{"formula": "monoclinic zirconia", "sg": "P2₁/c", "case": "complex formed by La at the Zr position and Ga at the Zr position, charge -1, spin 1/2, about C1 symmetry, nucleus: Zr with 7 O at 2.03 to 2.37 Å, 2.14 Å from the atom with the most spin", "xc": "DFT-HSE06", "remark": "this charge is never the stable one; the isotropic part lacks core polarization", "⁹¹Zr anisotropic hyperfine coupling constant b (A∥ = a + 2b) [MHz]": -0.68}
{"formula": "HZO", "sg": "Pc", "case": "complex formed by Y at the Hf position and F at the O position, polar orthorhombic phase, Hf and Zr in alternate (001) planes, charge -1, spin 1/2, on the O site with 1 Hf and 2 Zr at a mean 2.11 Å, about C1 symmetry, nucleus: Zr with 6 O at 2.11 to 2.39 Å and 1 F at 2.18 Å, with the most spin", "xc": "DFT-HSE06", "remark": "hardly checked against measurements for such a metal; this charge is never the stable one; the orbital term is left out, and may be large; the isotropic part lacks core polarization", "⁹¹Zr anisotropic hyperfine coupling constant b (A∥ = a + 2b) [MHz]": -13.3}